{"compound": "Ru2FeSi", "space_group": "Fm-3m", "system": "(110) surface", "method": "r²SCAN", "E_surf [J/m2]": 2.49}
{"compound": "ScMo", "space_group": "Pm-3m, #221", "method": "r²SCAN", "calculated density [g cm⁻³]": 6.23, "decomposition energy ΔE_d (compound minus competing phases) [meV atom⁻¹]": 433, "E_coh [eV per atom]": 4.40, "density of states at the Fermi energy [per eV per atom]": 1.42}